DFT results

r2SCAN+rVV10 predicts that AgTa2Te4 [Pm] has an imaginary part of the dielectric constant due to interband transitions at 0.5 eV of 16, an imaginary part of the dielectric constant due to interband transitions at 0.75 eV of 14, an imaginary part of the dielectric constant due to interband transitions at 1 eV of 14, an imaginary part of the dielectric constant due to interband transitions at 1.25 eV of 11, an imaginary part of the dielectric constant due to interband transitions at 1.5 eV of 8.8 and an imaginary part of the dielectric constant due to interband transitions at 2 eV of 9.6. r2SCAN+rVV10 gives C12H18N2O4 [P2_1] a mean net atomic charge of C from Bader analysis of 0.46 e, a mean net atomic charge of H from Bader analysis of 0.04 e, a mean net atomic charge of O from Bader analysis of -1.18 e and a mean net atomic charge of N from Bader analysis of -0.76 e. r²SCAN predicts that SnRhSr2O6 [P2_1/c] has an occupation n_4d per Rh atom of 7.0, a band center ε_4d − E_VBM of occupied Rh states of -3.23 eV, an occupation n_5s per Sn atom of 0.6, a band center ε_5s − E_VBM of occupied Sn states of -7.72 eV, an occupation n_5p per Sn atom of 0.9 and a band center ε_5p − E_VBM of occupied Sn states of -4.99 eV. r2SCAN+U predicts that VHfO4 [I4_1md] has a shortest V–O bond length of 1.89 angstrom and a shortest Hf–O bond length of 2.04 angstrom. r2SCAN+rVV10 predicts that Sc2HBr3 [C2/m] has a volume of 23.4 Å³ per atom. r²SCAN predicts that Ti3NiAl2O [Fd-3m] has a second-order elastic constant C11 of 346 GPa, a second-order elastic constant C12 of 81.5 GPa and a second-order elastic constant C44 of 128 GPa. r²SCAN predicts that ZnOs2U2 [Immm] has a shortest Os–Zn bond length of 2.64 angstrom and a first-neighbor distance r(U–U) of 2.70 angstrom. r2SCAN+rVV10 predicts that C8H5BrN2S [P-1] has a hole eff. mass (5° from [1−1−1]) of 1.4 mₑ, a hole eff. mass (16° from [110]) of 5.3 mₑ and a hole eff. mass (18° from [1−11]) of 15 mₑ. r²SCAN gives the 119Sn Mössbauer spectrum of SnNiCu2S4 [P1] a Sn Mössbauer isomer shift with respect to CaSnO3 or SnO2 of 1.69 mm/s, a Sn quadrupole splitting of -0.10 mm/s, a principal EFG component Vzz at the Sn site of 1.01 ×10²¹ V/m² and an asymmetry parameter η of the Sn EFG tensor of 0.94. r²SCAN gives RbGd(NH2)4 [C2/c] a net magnetic moment μ of 0.00 μ_B/atom. HSE predicts that MnCe3Li3Se8 [R-3m] has a calculated spin-resolved band gap (one channel) of 2.54 eV. r2SCAN shifted to the HSE06 gap predicts that AmB4O7 [Pmn2_1] has an a-axis refractive index at 589 nm of 1.87, a RI at 589 nm (along b) of 1.87 and a n (E ∥ c, λ = 589 nm) of 1.88. r²SCAN gives Rh2RuTi3 [P4/mmm] a Ti 3d projected DOS at the Fermi level (states/eV per Ti atom) of 1.04, a Ru 4d projected DOS at the Fermi level (states/eV per Ru atom) of 0.34 and a Rh 4d projected DOS at the Fermi level (states/eV per Rh atom) of 0.78. r2SCAN+rVV10 gives thiourea (CH4N2S) [Pnma] a ΔE(VB1–VB2) of 0.00 eV. r2SCAN+U+rVV10 predicts that CrBiCsCl6 [C2] has an effective mass of electrons of 6.40 mₑ. r2SCAN+rVV10 predicts that TlLiCsBr3 [P2_1/m] has an effective mass of electrons of 0.91 mₑ. r²SCAN gives Mn5Si3 [I4mm] a first-neighbor distance r(Mn–Mn) of 2.50 angstrom and a shortest Mn–Si bond length of 2.54 angstrom. r²SCAN gives ZnNi6Sb [P-6m2] an electronic DOS at the Fermi energy of 0.63 per eV per atom. r²SCAN predicts that Ga2Al [Cmmm] has a plasma frequency ωp of 11.51 eV, a root-mean-square Fermi velocity of 15.4 ×10⁵ m/s, a product of resistivity and mean free path of 6.01 ×10⁻¹⁶ Ω m², a min. plasma freq. of 11.32 eV, a largest principal value of ωp of 11.68 eV and an electrical resistivity times electron mean free path (ρ·λ) for transport along the best axis of 5.85 ×10⁻¹⁶ Ω m². HSE gives Sr2F5 [Ibam] a calculated spin-resolved band gap (one channel) of 9.90 eV. r2SCAN shifted to the HSE06 gap gives BiNiLa [F-43m] a 589 nm absorption coefficient due to k-conserving transitions of 60 per μm and a photovoltaic efficiency limit of a 0.5 μm film from direct optical transitions of 8.1 %. r²SCAN predicts that In4Au4Mg3 [Immm] has an absorption cross section per unit volume of a small sphere in water from 400 to 700 nm of 11 μm²/μm³ and an absorption cross section per unit volume of a small sphere in water from 700 to 1350 nm of 1.9 μm²/μm³. r²SCAN gives WFeP [Pnma] an electronic DOS at the Fermi energy of 0.43 per eV per atom. HSE predicts that Sr2PH [P2_1/c] has a calculated minimum direct energy gap of 2.45 eV and a calculated band gap with SOC of 2.31 eV. r²SCAN predicts that SnLi4SiO6 [C2] has a mean net atomic charge of Li from Bader analysis of 0.90 e, a mean net atomic charge of Sn from Bader analysis of 2.52 e, a mean net atomic charge of Si from Bader analysis of 3.29 e and a mean net atomic charge of O from Bader analysis of -1.57 e. r2SCAN+U gives MoLaCa2O6 [P2_1/c] a bulk modulus B0 of 134 GPa. r²SCAN gives Dy2Fe2Si2C [C2/m] an occupation n_5d per Dy atom of 2.2, an occupation n_3d per Fe atom of 6.9, an iron 3d band centre (filled states only, Fermi level at zero) of -2.38 eV, an occupation n_3p per Si atom of 3.0, a silicon 3p band centre (filled states only, Fermi level at zero) of -3.15 eV and an occupation n_2p per C atom of 3.2. r²SCAN predicts that Cu2TiS3 [Cmc21] has a principal EFG component Vzz at the Cu site of 2.53 ×10²¹ V/m², an asymmetry parameter η of the Cu EFG tensor of 0.63, a Cu quadrupolar coupling constant CQ (absolute value) of 13.5 MHz, a max. NQR freq. (Cu) of 7.17 MHz, a principal EFG component Vzz at the Ti site of 1.87 ×10²¹ V/m² and an asymmetry parameter η of the Ti EFG tensor of 0.94. r²SCAN gives WRh2Zn2 [Cmmm] a shortest Rh–Zn bond length of 2.62 angstrom and a shortest W–Rh bond length of 2.69 angstrom. r2SCAN+U predicts that HgCr2(P2O7)2 [P-1] has a Neel temperature of 7.0 K, a magnetic ordering temperature in the mean-field approximation of 10 K, a paramagnetic Curie–Weiss temperature of 1.6 K, a magnon energy bandwidth of 2.7 meV, a spin-wave velocity vsw (maximum) of 0.66 km s⁻¹ and a spin-wave velocity along the slowest direction of 0.23 km s⁻¹. r²SCAN predicts that CuNi3 [P-6m2] has an unscreened plasma energy of the conduction electrons of 4.95 eV, a minimum Drude plasma frequency over polarization directions of 3.50 eV, a quasi-static Q_LSPR (−ε1/ε2) at 633 nm of 0.67, a solar absorptance at zero transmittance of 29 %, a fraction of daylight transmitted by a 10-nm-thick film of 20 % and a width of the energy range where the principal components of Re ε differ in sign of 0.00 eV. r2SCAN + SOC predicts that Rb2Li2CeO4 [C2/m] has a spin splitting ΔEVB of 0.00 meV, a valence-band spin-splitting coefficient α of 0.00 eV Å, a conduction band spin-splitting energy of 0.00 meV and a conduction-band spin-splitting coefficient α of 0.00 eV Å.